DFT results

According to DFT-r2SCAN, gallium(III) phosphide has a rms displacement along one axis (P, 0 K) of 4.6 pm, a rms displacement along one axis (P, 300 K) of 7.9 pm, a rms displacement along one axis (Ga, 0 K) of 4.2 pm and a rms displacement along one axis (Ga, 300 K) of 8.4 pm.

At the DFT-r2SCAN level, aluminium tetraoxycarbide (space group No. 36) shows a rms displacement along one axis (C, 0 K) of 5.0 pm, a rms displacement along one axis (C, 300 K) of 6.5 pm, a rms displacement along one axis (O, 0 K) of 5.3 pm, a rms displacement along one axis (O, 300 K) of 7.5 pm, a rms displacement along one axis (Al, 0 K) of 4.3 pm and a rms displacement along one axis (Al, 300 K) of 6.3 pm.

According to DFT-r2SCAN, orthorhombic germanium monoselenide has a rms displacement along one axis (Ge, 0 K) of 4.9 pm, a rms displacement along one axis (Ge, 300 K) of 12.8 pm, a rms displacement along one axis (Se, 0 K) of 4.6 pm and a rms displacement along one axis (Se, 300 K) of 11.9 pm.

According to DFT-r2SCAN, Sr2ScSbO6 (space group P21/c) has a rms displacement along one axis (Sb, 0 K) of 2.7 pm and a rms displacement along one axis (Sb, 300 K) of 4.9 pm.